Calculated properties

According to DFT (r2SCAN), Ga3Zn6Ba2 (P-62m) has a mean Bader atomic volume of barium of 26.8 Å3, a mean Bader atomic volume of zinc of 19.6 Å3 and a mean Bader atomic volume of gallium of 23.3 Å3. At the r²SCAN+U level, Rh3NiSr4O12 (Im-3m) shows a mean Bader atomic volume of strontium of 15.8 Å3, a mean Bader atomic volume of nickel of 8.0 Å3, a mean Bader atomic volume of rhodium of 9.8 Å3 and a mean Bader atomic volume of oxygen of 11.9 Å3. At the DFT (r2SCAN) level, La2Rh4Sb3Te (P-4m2) shows a mean Bader atomic volume of lanthanum of 22.6 Å3, a mean Bader atomic volume of rhodium of 20.8 Å3, a mean Bader atomic volume of antimony of 22.8 Å3 and a mean Bader atomic volume of tellurium of 23.1 Å3. According to DFT (r2SCAN), Ga2Pt8Fe (C2/m) has a mean Bader atomic volume of iron of 9.9 Å3, a mean Bader atomic volume of platinum of 16.8 Å3 and a mean Bader atomic volume of gallium of 10.1 Å3. At the DFT (r2SCAN) level, BaNi6Al12 (R-3m) shows a mean Bader atomic volume of barium of 25.7 Å3, a mean Bader atomic volume of nickel of 26.2 Å3 and a mean Bader atomic volume of aluminum of 9.4 Å3. According to DFT (r2SCAN), In2ZnAg4Ca (R-3m) has a mean Bader atomic volume of calcium of 14.5 Å3, a mean Bader atomic volume of silver of 22.3 Å3, a mean Bader atomic volume of zinc of 14.4 Å3 and a mean Bader atomic volume of indium of 22.8 Å3. At the r²SCAN+rVV10 level, C4H5BK2O7 (P2_12_12_1) shows a mean Bader atomic volume of potassium of 19.9 Å3, a mean Bader atomic volume of hydrogen of 3.1 Å3, a mean Bader atomic volume of boron of 1.6 Å3, a mean Bader atomic volume of carbon of 8.3 Å3 and a mean Bader atomic volume of oxygen of 17.2 Å3. At the DFT (r2SCAN) level, Pt2Pd8Ge (C2/m) shows a mean Bader atomic volume of palladium of 14.6 Å3, a mean Bader atomic volume of platinum of 16.7 Å3 and a mean Bader atomic volume of germanium of 13.1 Å3. According to DFT (r2SCAN), Sn4ZnCu3Sr2 (P-4m2) has a mean Bader atomic volume of strontium of 19.6 Å3, a mean Bader atomic volume of copper of 18.7 Å3, a mean Bader atomic volume of zinc of 18.4 Å3 and a mean Bader atomic volume of tin of 27.8 Å3. According to DFT (r2SCAN), LaPd7Zn5 (Imm2) has a mean Bader atomic volume of lanthanum of 19.7 Å3, a mean Bader atomic volume of palladium of 17.7 Å3 and a mean Bader atomic volume of zinc of 12.1 Å3. According to r²SCAN+U, Fe2LaSr2O7 (I4/mmm) has a mean Bader atomic volume of strontium of 16.4 Å3, a mean Bader atomic volume of lanthanum of 17.1 Å3, a mean Bader atomic volume of iron of 6.8 Å3 and a mean Bader atomic volume of oxygen of 12.8 Å3. At the r²SCAN+U level, NbCoCa2O6 (P2_1/c) shows a mean Bader atomic volume of calcium of 11.2 Å3, a mean Bader atomic volume of cobalt of 7.1 Å3, a mean Bader atomic volume of niobium of 8.7 Å3 and a mean Bader atomic volume of oxygen of 12.0 Å3. According to r²SCAN+rVV10, Zn2HgBr6 (C2/c) has a mean Bader atomic volume of mercury of 23.4 Å3, a mean Bader atomic volume of zinc of 13.7 Å3 and a mean Bader atomic volume of bromine of 35.9 Å3. At the r²SCAN+rVV10 level, C20H11Cl2F3N4 (P-1) shows a mean Bader atomic volume of carbon of 10.0 Å3, a mean Bader atomic volume of hydrogen of 6.6 Å3, a mean Bader atomic volume of nitrogen of 16.5 Å3, a mean Bader atomic volume of chlorine of 29.7 Å3 and a mean Bader atomic volume of fluorine of 15.6 Å3. At the DFT (r2SCAN) level, Ru2MnMgC (P4/mmm) shows a mean Bader atomic volume of magnesium of 5.4 Å3, a mean Bader atomic volume of manganese of 12.2 Å3, a mean Bader atomic volume of ruthenium of 19.4 Å3 and a mean Bader atomic volume of carbon of 8.4 Å3. According to r²SCAN+rVV10, KZrCl14 (P1) has a mean Bader atomic volume of potassium of 21.2 Å3, a mean Bader atomic volume of zirconium of 11.9 Å3 and a mean Bader atomic volume of chlorine of 29.9 Å3. According to DFT (r2SCAN), Ru5Zr2B2Sb (P4/mbm) has a mean Bader atomic volume of zirconium of 12.5 Å3, a mean Bader atomic volume of ruthenium of 16.3 Å3, a mean Bader atomic volume of boron of 7.9 Å3 and a mean Bader atomic volume of antimony of 16.7 Å3. At the r²SCAN+rVV10 level, C4H9CdCl3N2O (P2_1/c) shows a mean Bader atomic volume of nitrogen of 13.8 Å3, a mean Bader atomic volume of hydrogen of 4.6 Å3, a mean Bader atomic volume of cadmium of 15.5 Å3, a mean Bader atomic volume of carbon of 9.8 Å3, a mean Bader atomic volume of oxygen of 17.7 Å3 and a mean Bader atomic volume of chlorine of 32.2 Å3. According to r²SCAN+U, Mo10Tl3O30 (C2/m) has a mean Bader atomic volume of thallium of 29.6 Å3, a mean Bader atomic volume of molybdenum of 9.3 Å3 and a mean Bader atomic volume of oxygen of 14.5 Å3. According to DFT (r2SCAN), Zn2Pd2Y (I4/mmm) has a mean Bader atomic volume of yttrium of 15.7 Å3, a mean Bader atomic volume of palladium of 22.8 Å3 and a mean Bader atomic volume of zinc of 14.5 Å3. At the DFT (r2SCAN) level, Ga4Sc2La (Immm) shows a mean Bader atomic volume of lanthanum of 22.8 Å3, a mean Bader atomic volume of scandium of 13.4 Å3 and a mean Bader atomic volume of gallium of 25.7 Å3. According to r²SCAN+rVV10, Na2GaPaS5 (Cmc21) has a mean Bader atomic volume of sodium of 10.1 Å3, a mean Bader atomic volume of gallium of 12.9 Å3, a mean Bader atomic volume of protactinium of 18.7 Å3 and a mean Bader atomic volume of sulfur of 32.2 Å3. According to DFT (r2SCAN), Zn7Ir (Fm-3m) has a mean Bader atomic volume of iridium of 20.0 Å3 and a mean Bader atomic volume of zinc of 12.9 Å3. At the DFT (r2SCAN) level, La3Zn4Si2 (C2/m) shows a mean Bader atomic volume of lanthanum of 23.6 Å3, a mean Bader atomic volume of zinc of 20.5 Å3 and a mean Bader atomic volume of silicon of 26.4 Å3.